First-principles data

HSE06 hybrid DFT gives a regular Hf-O bond near the interface of orthorhombic Hf0.5Zr0.5O2(100) on amorphous SiO2 (0.2 Å into the orthorhombic Hf0.5Zr0.5O2 from interface 1, total charge 0, reaction: Hf-O + H2 → Hf-H + H-O) (remark: one path at one site in one model; not checked against measurements) an initial-state energy relative to the isolated neutral site and gas-phase H₂ of -0.02 eV, a transition-state energy, ETS, with the bare neutral site and H₂ in the gas phase as the energy zero of 2.26 eV and an EFS − E(site⁰) − E(H₂, gas) of 0.38 eV.

HISS predicts that regular In-O bonding site near the all-amorphous interface of HfO₂ on In₂O₃ (0.5 Å into the amorphous In2O3 from interface 1, total charge 0, reaction: among the atoms of In-O + H2, a step that breaks In-O, In-O, In-O, In-O, In-O, In-O and H-H and forms In-O, In-O, In-O, In-H, In-H, In-O, In-O, In-O and O-H) (remark: one path at one site in one model; may include a change elsewhere in the stack; not checked against measurements) has an initial-state energy relative to the isolated neutral site and gas-phase H₂ of 1.06 eV and an EFS − E(site⁰) − E(H₂, gas) of 0.12 eV.

r2SCAN meta-GGA gives an O vacancy near the interface of amorphous HfO2 on amorphous SiO2 (1.5 Å into the amorphous SiO2 from interface 1, total charge 0, reaction: the O vacancy + H2 → 2 H on its cations) (remark: one path at one site in one model; the H2 is bound to the site; not checked against measurements) an initial-state energy relative to the isolated neutral site and gas-phase H₂ of 0.03 eV, a transition-state energy, ETS, with the bare neutral site and H₂ in the gas phase as the energy zero of 0.16 eV and an EFS − E(site⁰) − E(H₂, gas) of -0.67 eV.

HSE06 hybrid DFT predicts that an O vacancy near the interface of SiO2 on Si(001) (model 2) (1.4 Å into the Si from interface 1, total charge 0, reaction: Si-Si + H2 → Si-H + H-Si) (remark: one path at one site in one model; may include a change elsewhere in the stack; the reactants have a lower arrangement; not checked against measurements) has an initial-state energy relative to the isolated neutral site and gas-phase H₂ of 0.18 eV.

HSE06 hybrid DFT predicts that a regular Hf-O bond near the interface of amorphous HfO2 on amorphous InGaZn4O7 (0.9 Å into the amorphous HfO2 from interface 1, total charge 0, reaction: Hf-O + H2 → Hf-H + H-O) (remark: one path at one site in one model; an end point may not be fully relaxed; the path dips below its start; not checked against measurements) has an initial-state energy relative to the isolated neutral site and gas-phase H₂ of 1.67 eV.

RPBE gives regular Al-O bonding site near the all-amorphous interface of Al₂O₃ on SiO₂ (0.6 Å into the amorphous Al2O3 from interface 1, total charge 0, reaction: Al-O + H2 → Al-H + H-O) (remark: one path at one site in one model; not checked against measurements) an initial-state energy relative to the isolated neutral site and gas-phase H₂ of 0.55 eV, a transition-state energy, ETS, with the bare neutral site and H₂ in the gas phase as the energy zero of 2.50 eV and an EFS − E(site⁰) − E(H₂, gas) of 1.68 eV.

RPBE gives an O vacancy near the SiO₂/Si₀.₅Ge₀.₅(001) interface, with Si₀.₅Ge₀.₅ strained to Si (0.9 Å into the Si0.5Ge0.5 from interface 1, total charge 0, reaction: Si-Si + H2 → Si-H + H-Si) (remark: one path at one site in one model; the reactants have a lower arrangement; not checked against measurements) an initial-state energy relative to the isolated neutral site and gas-phase H₂ of 0.48 eV.

r²SCAN+rVV10 predicts that an O vacancy near the interface of amorphous Al2O3 on amorphous InGaZn4O7 (6.4 Å into the amorphous InGaZn4O7 from interface 1, total charge 0, reaction: the O vacancy + H2 → 2 H on its cations) (remark: one path at one site in one model; not checked against measurements) has an initial-state energy relative to the isolated neutral site and gas-phase H₂ of 0.21 eV, a transition-state energy, ETS, with the bare neutral site and H₂ in the gas phase as the energy zero of 1.14 eV and an EFS − E(site⁰) − E(H₂, gas) of -0.06 eV.

HISS gives oxygen vacancy (V_O) close to the interface between amorphous Al₂O₃ and amorphous InGaZnO₄ (5.1 Å into the amorphous Al2O3 from interface 2, total charge 0, reaction: the O vacancy + H2 → 2 H on its cations) (remark: one path at one site in one model; not checked against measurements) an initial-state energy relative to the isolated neutral site and gas-phase H₂ of 0.82 eV, a transition-state energy, ETS, with the bare neutral site and H₂ in the gas phase as the energy zero of 1.52 eV and an EFS − E(site⁰) − E(H₂, gas) of -0.40 eV.

HISS predicts that an O vacancy near the interface of SiO2 on Si0.75Ge0.25(001) strained to Si (0.9 Å into the Si0.75Ge0.25 from interface 1, total charge 0, reaction: Si-Si + H2 → Si-H + H-Si) (remark: one path at one site in one model; the reactants have a lower arrangement; not checked against measurements) has an initial-state energy relative to the isolated neutral site and gas-phase H₂ of 0.13 eV.

RPBE gives regular Al-O bonding site near the all-amorphous interface of Al₂O₃ on InGa₃Zn₂O₈ (0.8 Å into the amorphous Al2O3 from interface 2, total charge 0, reaction: Al-O + H2 → Al-H + H-O) (remark: one path at one site in one model; not checked against measurements) an initial-state energy relative to the isolated neutral site and gas-phase H₂ of 1.48 eV, a transition-state energy, ETS, with the bare neutral site and H₂ in the gas phase as the energy zero of 1.73 eV and an EFS − E(site⁰) − E(H₂, gas) of 1.67 eV.

r²SCAN+rVV10 gives a regular Ga-O bond near the interface of amorphous SiO2 on β-Ga2O3(-201) (0.0 Å into the β-Ga2O3 from interface 1, total charge 0, reaction: Ga-O + H2 → Ga-H + H-O) (remark: one path at one site in one model; the bonds that change differ from those named; not checked against measurements) an initial-state energy relative to the isolated neutral site and gas-phase H₂ of 0.56 eV, a transition-state energy, ETS, with the bare neutral site and H₂ in the gas phase as the energy zero of 0.61 eV and an EFS − E(site⁰) − E(H₂, gas) of -0.37 eV.